First-principles data

Calculations on TiTa5Fe6 in Immm with r²SCAN yield a sizes of spin moments (with spin-orbit coupling, Ti) of 0.62 μB, a sizes of spin moments (with spin-orbit coupling, Ta) of 0.33 μB, a sizes of spin moments (with spin-orbit coupling, Fe) of 1.56 μB and a net spin moment (with spin-orbit coupling) of 5.14 μB per formula unit.
With r²SCAN, we obtain for RaLaZnAmO5 in Fmmm, #69 a sizes of spin moments (with spin-orbit coupling, Am) of 5.19 μB and a net spin moment (with spin-orbit coupling) of 5.83 μB per formula unit.
Calculations on LuUF6 in Fm-3m, #225 with r2SCAN+U yield a sizes of spin moments (with spin-orbit coupling, U) of 2.40 μB and a net spin moment (with spin-orbit coupling) of 2.91 μB per formula unit.
Calculations on SrAgW2O8 in P-1, #2 with r²SCAN yield a sizes of spin moments (with spin-orbit coupling, Ag) of 0.38 μB.
With r2SCAN+U, we obtain for RbUCl6 in R-3m, #166 a sizes of spin moments (with spin-orbit coupling, U) of 1.02 μB.
With r2SCAN+U, we obtain for mullite-type Bi2Fe2Ga2O9 a sizes of spin moments (with spin-orbit coupling, Fe) of 3.98 μB.
Calculations on Tl2U2SnTe6 in C2/m, #12 with r2SCAN+rVV10 yield a sizes of spin moments (with spin-orbit coupling, U) of 2.07 μB and a net spin moment (with spin-orbit coupling) of 3.84 μB per formula unit.
With r²SCAN, we obtain for Ra2UO3N in Immm, #71 a sizes of spin moments (with spin-orbit coupling, U) of 0.88 μB.
Calculations on Na3OsBr8 in C222, #21 with r2SCAN+rVV10 yield a sizes of spin moments (with spin-orbit coupling, Os) of 1.53 μB and a net spin moment (with spin-orbit coupling) of 0.14 μB per formula unit.
Calculations on NaBiCu2O4 in P4/nmm, #129 with r²SCAN yield a sizes of spin moments (with spin-orbit coupling, Cu) of 0.54 μB.
Calculations on Sr2Np2O7 in P2_1/m, #11 with r2SCAN+U yield a sizes of spin moments (with spin-orbit coupling, Np) of 1.58 μB.
With r²SCAN, we obtain for CmPo2O5Br in I4/mmm a sizes of spin moments (with spin-orbit coupling, Cm) of 6.48 μB.